Calculated properties

Ga6AlAs6Sb (space group R3m, no. 160)
functional: GFN1-xTB (tight binding)
cell volume per atom: 24.4 Å³/atom

Pt5Ag (space group P4/mmm)
functional: EAM (force field)
cell volume per atom: 15.2 Å³/atom

TaPt2Ni (space group I-4m2, no. 119)
functional: MACE-MPA-0 (machine-learned potential)
cell volume per atom: 14.9 Å³/atom

ordered Ta0.5Nb0.5C (space group C2/m, no. 12)
functional: DFT (LDA)
cell volume per atom: 10.8 Å³/atom